First-principles data

Within DFT (r2SCAN), FeIr₈ (I4/mmm) is found to have a main component Vzz of the EFG tensor at Fe of -0.07 ×10²¹ V/m² and an EFG asymmetry parameter η at the Fe site of 0.00.

Within r²SCAN+U, Sr₂CoIrO₆ (P1̄) is found to have an absolute value of the spin moment μS at the Co site (SOC included) of 2.64 μ_B and an absolute value of the spin moment μS at the Ir site (SOC included) of 1.05 μ_B.

Within DFT (r2SCAN), Ti₂Zn₅Ge (Pbam) is found to have an imaginary part of the interband dielectric function at 0.5 eV of 46, an imaginary part of the interband dielectric function at 0.75 eV of 32, an imaginary part of the interband dielectric function at 1 eV of 27, an imaginary part of the interband dielectric function at 1.25 eV of 19, an imaginary part of the interband dielectric function at 1.5 eV of 18 and an imaginary part of the interband dielectric function at 2 eV of 19.

Within DFT (r2SCAN), ZrNiGe₂ (P4/nmm) is found to have a logarithmic volume derivative of the magnetic moment of 1.61 and an inverse volume compressibility of 131 GPa.

Rb₂FeGeF₆ (Immm) was studied in r²SCAN+U shifted to the HSE06 gap, where its refractive index in the long-wavelength limit equals 1.64, its high-frequency relative permittivity equals 2.69, its n at 589 nm equals 1.67, its long-wavelength Δn equals 0.005, its refractive-index anisotropy at 589 nm equals 0.006 and its Abbe coefficient equals 32.

Within r²SCAN+U+rVV10, CsSrMn₂I₈ (P3̄) is found to have a DOS(EF) of 0.62 per eV per atom.

Pb₂(HF₂)(PF₆)F₂ (P1̄) was studied in r²SCAN+rVV10, where its 1s orbital population per H atom (occupied states) equals 0.3, its occupied H 1s band center relative to the valence band maximum equals -6.46 eV, its 2p orbital population per F atom (occupied states) equals 5.6 and its occupied F 2p band center relative to the valence band maximum equals -3.22 eV.

Tl3HgCd2F9 (P-3m1) was studied in hybrid DFT (HSE06), where its computed smallest direct gap equals 5.03 eV, its bandgap calculated with spin–orbit coupling (SOC) equals 4.54 eV and its computed direct gap Eg,dir with spin-orbit coupling included equals 4.91 eV.

Na₂AmO₃ (C2/c) was studied in DFT (r2SCAN), where its magnetic moment per atom equals 0.83 μB/atom.

Within DFT (r2SCAN), Mg₂Pd₂Pt₄B (I4/mmm) is found to have a maximum ρλ over the transport axes of 19.9 ×10⁻¹⁶ Ω m².

Within DFT (r2SCAN), Zr₂TaIn (P4/mmm) is found to have a position of the reflectivity dip of 550 nm and a reflectance at the dip minimum of 47 %.

half-Heusler TiCoAs (F4̄3m) was studied in DFT (r2SCAN), where its 4p orbital population per As atom (occupied states) equals 3.9 and its occupied As 4p band center relative to the valence band maximum equals -3.79 eV.

YCu₂Ge₂ (P4/nmm) was studied in DFT (r2SCAN), where its DOS(EF) equals 0.35 per eV per atom.

La₂ScPd₄Sn₃ (P4̄m2) was studied in DFT (r2SCAN), where its main component Vzz of the EFG tensor at La equals 5.74 ×10²¹ V/m², its EFG asymmetry parameter η at the La site equals 0.14, its magnitude of CQ(La) equals 28.6 MHz, its highest zero-field quadrupole resonance frequency of the La nuclei equals 6.11 MHz, its main component Vzz of the EFG tensor at Sc equals 4.14 ×10²¹ V/m² and its EFG asymmetry parameter η at the Sc site equals 0.00.

Sc₂CoNiIn₄ (Amm2) was studied in DFT (r2SCAN), where its DOS(EF) equals 0.63 per eV per atom.

Within hybrid DFT (HSE06), caesium hexafluorotitanate (P3̄m1) is found to have a computed electronic band gap of 7.21 eV.

Within r²SCAN+rVV10, Hg₃Te₂Se (Imm2) is found to have an elastic shear modulus of 13.0 GPa, a modulus of elasticity of 35.5 GPa, a Poisson ratio of 0.37, a theoretical density of 7.91 g cm⁻³, an inverse volume compressibility of 46.0 GPa and an AU of 1.4.

Within DFT (r2SCAN), the 193Ir Mössbauer spectrum of Y3Mg3IrZn2 (P-62m) is found to have a δ(Ir) relative to metallic Ir of 1.64 mm/s.

Within DFT (r2SCAN), TiIrGe (P-6m2) is found to have an Ir–Ge nearest-neighbor distance of 2.45 Å and a Ti–Ir nearest-neighbor distance of 2.85 Å.

Fe₂Al (C2/m) was studied in DFT (r2SCAN), where its magnetic moment per atom equals 1.67 μB/atom.

CeThS₄ (P4/mmm) was studied in DFT (r2SCAN), where its in-plane (ab) hole effective mass equals 0.78 mₑ and its hole effective mass along [001] equals 0.56 mₑ.

Within DFT (r2SCAN), LaMg₂Sn₂ (I4/mmm) is found to have a reflectance (λ = 450 nm) of 51 %, a reflectance (λ = 550 nm) of 49 %, a reflectance (λ = 633 nm) of 53 % and a reflectance (λ = 650 nm) of 54 %.

Within r²SCAN+U, TlNiAtO₆ (P312) is found to have a computed electronic band gap of 0.00 eV.

CaCo4P2 (P42/mnm) was studied in DFT (r2SCAN), where its 3d-projected local density of states at the Fermi level per eV per calcium atom equals 0.16, its 3d-projected local density of states at the Fermi level per eV per cobalt atom equals 1.04 and its 3p-projected local density of states at the Fermi level per eV per phosphorus atom equals 0.22.